Computed values

bare cubic TaN(100), distorted versus methylated amorphous SiO2 (a model of SiOCH), with 2.8 Si-CH3 and 1.4 OH per nm², initial uptake of tricarbonyl(2,3-dimethylbutadiene)ruthenium with no inhibitor, p_precursor = 10 Pa by transition-state theory on rev-vdW-DF2//r²SCAN+rVV10 (no better than guessing on published processes) (remark: this method missed its lab check on sticking probabilities; first steps on ideal surfaces, not a film's selectivity; one patch of a glass that a learned potential made; the limits are for a further step that takes 1 s or no time; the slab may have a lower form; this approach missed its lab check on selectivity; uptake on SiOCH may be too low; uptake on TaN(100) may be too high) → lower-bound log₁₀ uptake-rate ratio, TaN(100)/SiOCH, at 250 °C 12.6, lower-bound log₁₀ uptake-rate ratio, TaN(100)/SiOCH, at 350 °C 11.6, upper-bound log10 uptake-rate ratio TaN(100)/SiOCH at 250 °C 15.0, upper-bound log10 uptake-rate ratio TaN(100)/SiOCH at 350 °C 14.0